Calculated properties

1. low-cristobalite SiO2(101) carrying 4.9 single (Q³) SiOH groups per 100 Å², reaction Ga-O-H* + ZrCl4 → Ga-O-ZrCl3* + HCl (next cycle's ligand exchange; following O-H* + GaMe3 → O-GaMe2* + CH4 and then O-GaMe2* + H2O → O-GaMe(OH)* + CH4 and then O-GaMe(OH)* + H2O → O-Ga(OH)2* + CH4; the grafted Ga is bonded to one O and one OH of the surface), periodic cell with a 1.63 nm² cross section: transition-state theory on rev-vdW-DF2//r2SCAN+rVV10 (remark: r2SCAN+rVV10 missed its lab check on barriers; the products lie above the transition state; the starting surface has a lower form) lg(k/s⁻¹) for passage over the barrier from the adsorbed state at 100 °C 2.1, lg(k/s⁻¹) for passage over the barrier from the adsorbed state at 200 °C 4.4, lg(k/s⁻¹) for passage over the barrier from the adsorbed state at 300 °C 6.0, lg(k/s⁻¹) for passage over the barrier from the adsorbed state at 400 °C 7.1